Calculated properties

BaCuScTe2Se (Cmcm) | r2SCAN+rVV10 | gap slope with pressure -44.4 meV/GPa | calculated gap slope with log volume 2.24 eV | calculated least direct gap slope with log volume 1.41 eV | hydrostatic bulk modulus 50.5 GPa
K2SnAs2S6 (P-3) | r2SCAN+rVV10 | gap slope with pressure 99.2 meV/GPa | calculated gap slope with log volume -3.17 eV | calculated least direct gap slope with log volume -3.40 eV | hydrostatic bulk modulus 31.9 GPa
CsHg5Cl11 (C2/m) | r2SCAN+rVV10 | gap slope with pressure -73.2 meV/GPa | calculated gap slope with log volume 1.16 eV | hydrostatic bulk modulus 15.9 GPa
ScIn3F6 (Fmmm) | DFT-r2SCAN | gap slope with pressure -236 meV/GPa | calculated gap slope with log volume 7.42 eV | calculated least direct gap slope with log volume 7.50 eV | hydrostatic bulk modulus 31.5 GPa
K2Be3SiAs4 (C222) | DFT-r2SCAN | gap slope with pressure 35.1 meV/GPa | calculated gap slope with log volume -1.37 eV | calculated least direct gap slope with log volume -1.37 eV | hydrostatic bulk modulus 39.2 GPa
BaMn2V2O8 (I41/acd) | r2SCAN+U | gap slope with pressure -48.8 meV/GPa | calculated gap slope with log volume 4.15 eV | calculated least direct gap slope with log volume 4.22 eV | log moment slope with log volume 0.12 | hydrostatic bulk modulus 85.0 GPa
NaCdVO4 (Cmcm) | DFT-r2SCAN | gap slope with pressure 10.8 meV/GPa | calculated gap slope with log volume -0.98 eV | calculated least direct gap slope with log volume -0.98 eV | hydrostatic bulk modulus 90.8 GPa
Cs(C2HO4)(C2H2O4)·2H2O (P-1) | r2SCAN+rVV10 | gap slope with pressure -15.7 meV/GPa | calculated gap slope with log volume 0.30 eV | calculated least direct gap slope with log volume 0.28 eV | hydrostatic bulk modulus 19.3 GPa